Computed values

At the PBEsol + non-self-consistent spin-orbit coupling on rescaled r²SCAN geometries level, an isolated 0.63 nm thick (11-20) slab of Pd2Al3 (P-3m1, #164) (3 atomic layers, 300 K, current along [0001]) (remark: not checked against measurements) shows a ballistic conductance per unit width of 5.85 G₀/nm, a specific ballistic conductance Gb/A of 0.719 ×10¹⁵ S/m², a (G_bal/A)/(G_bal/A)_bulk of 1.60 and an electrical conductivity normalized to the bulk value for the same constant relaxation time of 1.31. According to r2SCAN meta-GGA, an isolated 0.76 nm thick (111) slab of CoSi (P213, #198) (12 atomic layers, unlike faces with the top one Co-terminated and cut 0.71 Å above the next Si layer, with 3 H atoms/nm² adsorbed in an ordered layer on the top face, 300 K, current along [10-1]) (remark: not checked against measurements; magnetic here, unlike the bulk, perhaps spuriously; functionals differ widely on its moments; very sensitive to the Fermi level) has a ballistic conductance per unit width of 0.625 G₀/nm, a specific ballistic conductance Gb/A of 0.0638 ×10¹⁵ S/m², a (G_bal/A)/(G_bal/A)_bulk of 0.968, an electrical conductivity normalized to the bulk value for the same constant relaxation time of 1.05, a percentage of ballistic conductance carried by majority-spin electrons of 99 % and a ballistic conductance ratio G/G_clean (same crystallographic direction) of 0.348. At the RPBE on rescaled r²SCAN geometries level, a free-standing 1.16 nm thick (101) film of Al3Hf (I4/mmm) (D022 structure, 13 atomic layers, both faces Al-terminated and cut 0.90 Å above the next Al layer, 300 K, current along [1-1-1]) (remark: not checked against measurements; partly reconstructed from the ideal cut) shows a width-normalized ballistic conductance at ΔEF = -0.2 eV of 6.87 G₀/nm, a width-normalized ballistic conductance at ΔEF = -0.1 eV of 6.24 G₀/nm, a width-normalized ballistic conductance at ΔEF = +0.1 eV of 4.25 G₀/nm and a width-normalized ballistic conductance at ΔEF = +0.2 eV of 3.56 G₀/nm.